DFT results

Compound  Space group  System  Method  Result
Sb₂SeSTe  Pm  -  PBE+D3(BJ)  mean interatomic distance between selenium and its 3 nearest neighbouring atoms 2.881 Å; mean interatomic distance between sulfur and its 3 nearest neighbouring atoms 2.790 Å
ordered Mo₀.₈₇₅W₀.₁₂₅  Im-3m  neutral missing molybdenum atom (VMo) (next to 8 Mo), 32-atom simulation cell  DFT (PBEsol)  D(E) averaged from about 0.4 eV below to about 0.4 eV above EF 0.656 states/eV per atom
D0a Ni₃Mo (100) surface  -  6.2 Å thick film  DFT-LDA  average nearest-neighbor distance 2.436 Å; height difference between the highest and lowest nuclei in the film 4.085 Å; minimum nearest-neighbour distance 2.418 Å
MnCoAlIn  Imma  -  DFT (PBEsol)  D(E) averaged from about 0.4 eV below to about 0.4 eV above EF 0.906 states/eV per atom; electron spin polarization in an energy window around EF -38.44 %; largest on-site spin moment 2.543 μB